Computed values

| Crystal | Symmetry | Functional | Magnetization M [Bohr magnetons per atom] |
|---|---|---|---|
| Li₁₂MnO₇ | #166 | r2SCAN+U | 0.00 |